{"formula": "S diffusion in bulk fcc Cu", "xc": "PBEsol", "remark": "the same calculation in r2SCAN missed its lab check", "activation enthalpy of diffusion, including any defect formation enthalpy [eV]": 1.61}